First-principles data

1. Si (space group Fd-3m), cleavage through a sheet of P on Si sites in the (111) plane, 1.95 P per nm² or 1 per 4 primitive cells of the plane, neutral cell, cut between atomic planes 2.36 Å apart: r2SCAN meta-GGA (remark: not checked against measurements; may depend on the slab's thickness; less certain, as the guest may lift the face's reconstruction) change in relaxed cleavage energy per phosphorus atom (energy of segregation from the crystal to the cleaved surface, negative means embrittlement) -1.44 eV, relative change in relaxed W$_{sep}$ vs. the pure crystal -14.8 %, relaxed cleavage energy (sum over both faces) 2.58 J/m^2